Calculated properties

At the DFT (r2SCAN) level, an O atom (neighbours Ga at 1.86 Å (which has 4 O), In at 2.04 Å (5 O), In at 2.12 Å (4 O); 2.6 Å from the defect) at an O vacancy holding one H (charge 0; as H on metal; the missing O was bonded to 2 In and 1 Ga; nearest metals Ga at 1.7 Å, In at 2.7 Å, Zn at 3.3 Å, Ga at 3.3 Å and In at 3.4 Å) in InGaZnO4 (amorphous, low density, 4.75 g/cm³) (remark: a learned potential made the glass) shows a s-orbital spin population in the atom's PAW sphere of 0.006 electrons and a p-projected spin density integrated over the atomic PAW sphere of 0.050 electrons.